Computed values

Within r²SCAN, monoclinic Ga3BNP3 in Cm is found to have a mean distance from Ga to its nearest neighbour of 2.031 Å.